DFT results

Within SevenNet-l3i5 (machine-learned potential), Ti2Nb2MoNi (P4mm) (remark: without LO-TO splitting) is found to have a top zone-centre optical mode of 218 cm^-1.